| crystal | symmetry | case | method | remark | result |
|---|---|---|---|---|---|
| Y2ScAg3S6 | P31m | - | PBEsol | - | volume 21.5 Å³/atom |
| MgAl2O4 | I41/amd | W substituting for Mg, 1 in 4 | AM05 | - | computed widest gap near the Fermi level 3.520 eV; computed gap between filled and empty levels 0.000 eV |
| ordered Sn0.25Si0.75AsS | No. 1 | - | HSE06+D3 | - | computed band gap 1.92 eV |
| NiCo (001) | No. 12 | 7.5 Å film | PBEsol+DMFT | - | computed band gap 0.00 eV |
| In2NiPd | No. 225 | - | r2SCAN | - | volume 16.4 Å³/atom |
| Ag2MgSiSe4 | No. 121 | - | PBEsol | doubtful | mean electronic relative permittivity 7.695; long-wavelength refractive index (mean over directions) 2.774 |
| GaTa3N | No. 63 | - | r2SCAN | - | bulk modulus 247 GPa |
| Sc4Y5Mg (101) | No. 123 | 10.2 Å film | PET-OMAD-S (machine-learned potential) | - | surface energy 1.05 J/m2 |
| AlZn4Cu4 | No. 139 | Au substituting for Zn (Au_Zn), 1 in 12 | PBEsol | - | substitution energy -0.38 eV |
| ordered In0.2Ga0.4Al0.4Sb (010) | No. 8 | 6.6 Å film | PBEsol | - | surface energy 0.57 J/m2 |
| rhodium(III) oxide (010) | No. 60 | 10.3 Å film | r2SCAN | - | work function 5.53 eV |
| CrW8 (110) | No. 139 | 13.2 Å film | PET-OMat-S (machine-learned potential) | - | surface energy 3.15 J/m2 |
| HgInAuAg5Mg4 | No. 10 | - | r2SCAN | - | formation energy -0.20 eV/atom |
| Ru2RhAl3 | P4/mmm | neutral Al vacancy (next to 8 Ru), 24-atom cell | r2SCAN | - | density of states within about 0.4 eV of the Fermi level 0.730 states/eV per atom |
| MnFe4Co6Ge | Imm2 | - | PET-OMat-S (machine-learned potential) | - | volume 11.7 Å³/atom |
| AlPt2ScCa | No. 119 | neutral Ca on the Sc site (Ca_Sc), 45-atom cell, from the pure elements | r2SCAN | - | formation energy 1.36 eV |
| elpasolite cesium sodium lanthanum chloride | - | neutral missing Cs atom (v_Cs), 30-atom cell | PBEsol | doubtful: the moment doesn't fit the electron count, so bands are partly filled on this k-mesh | net spin moment of the cell 0.504 μB; largest spin moment on one atom 0.030 μB |
| Bi2Ge3O9 | No. 176 | Br substituting for O (Br_O) (next to 1 Ge), 1 in 18 | HSE06 | - | computed widest gap near the Fermi level 2.131 eV; computed gap between filled and empty levels 1.726 eV; net spin moment of the cell 1 μB; largest spin moment on one atom 0.153 μB |
| AgZr4Hf | No. 123 | - | OFR2 | - | density of states within about 0.2 eV of the Fermi level 1.131 states/eV per atom |
| Sn4Pd2Ir (10-11) | No. 166 | 10.8 Å film | HSE06 | - | work function 4.29 eV |
| IrGe4 | Ccce | (001) surface, 5.7 Å film | r2SCAN | - | work function 4.28 eV |
| LiHAlPO5 | P-1 | Sb substituting for P, 1 in 4 | PBEsol+D3(BJ) | doubtful: it includes the strain energy of another functional's geometry | substitution energy 5.46 eV |
| ordered CaCuAs0.5Sb0.5 | No. 187 | neutral interstitial H atom (H_i), 24-atom cell | HSE12s | doubtful: the average over energy may be far from the value at the Fermi level itself, and can even change the other way | density of states within about 0.4 eV of the Fermi level 0.123 states/eV per atom |
| ordered CuAlS1.5Te0.5 | No. 5 | Se substituting for S (Se_S) (site 1 of 2), 1 in 12 | HSE06 | - | computed widest gap near the Fermi level 2.396 eV; computed gap between filled and empty levels 2.396 eV |